Computed values

When gaseous TiCl(OEt) (name: chloro(ethoxo)titanium) is calculated with ωB97X-D3(BJ), the charge on the Ti atom from Hirshfeld population analysis (HPA) is 0.49 e, the charge on the Cl atom from Hirshfeld population analysis (HPA) is -0.29 e, the partial charge of the coordinated ethoxy group in the Hirshfeld scheme is -0.20 e, the Hirshfeld spin population on the Ti atom is 1.96, the Hirshfeld spin population on the Cl atom is 0.02 and the integrated Hirshfeld spin density on the ethoxo ligand is 0.02.
When gaseous TiCl2(OH)2⁺ (doublet, cation of: dichlorodihydroxotitanium) is calculated with ωB97X-D3(BJ), the charge on the Ti atom from Hirshfeld population analysis (HPA) is 0.76 e, the Hirshfeld charge on each Cl atom is 0.13 e, the charge on each hydroxyl ligand (Hirshfeld) is -0.01 e, the Hirshfeld spin population on the Ti atom is -0.01, the Hirshfeld spin density on each chlorine atom is 0.50 and the Hirshfeld spin population per hydroxo ligand is 0.00.